Calculated properties

Calculations on trigonal Ag2 Co3 [P3m1, trigonal] with EAM (force field) yield a GH of 48.48 GPa, a polycrystalline Young's modulus (Hill) of 130.8 GPa, a stiffness matrix element C11 of 215.7 GPa, a stiffness matrix element C12 of 124.7 GPa, a stiffness matrix element C13 of 97.06 GPa and a stiffness matrix element C33 of 233.5 GPa.